First-principles data

1. HfAu3 in No. 59, axes labelled so that a is shorter than b: DFT (r2SCAN) (remark: not checked against measurements) a-axis Drude plasma energy squared 20.9 eV², squared Drude plasma frequency (ħω_p)² along b 34.2 eV², c-axis Drude plasma energy squared 13.7 eV²
2. WNi4 in I4/m: DFT (PBEsol) (remark: not checked against measurements) a-axis Drude plasma energy squared 8.39 eV², c-axis Drude plasma energy squared 15.0 eV²